tetragonal ZrNbMn (space group I4mm) | r2SCAN | mean Bader charge (Zr): 0.89 e | mean Bader charge (Nb): -0.27 e | mean Bader charge (Mn): -0.62 e
hexagonal Nb2Fe3Ru (space group P63/mmc) | r2SCAN | mean Bader charge (Nb): 0.94 e | mean Bader charge (Fe): -0.22 e | mean Bader charge (Ru): -1.22 e